DFT results

| crystal | space group | theory | lattice energy at the CCSD(T) level [kJ mol⁻¹] |
|---|---|---|---|
| PHClF | No. 2 | CCSD(T) on pairs of molecules (with Hartree-Fock, MP2 and D4 for the rest) | 29.7 |